r2SCAN run on Ba2ScBiO6 (R-3), -1% biaxial strain in the (0001) plane (remark: doubtful) finished: energy relative to the unstrained cell = 2.848 meV/atom, mean in-plane stress, positive in tension = -2.853 GPa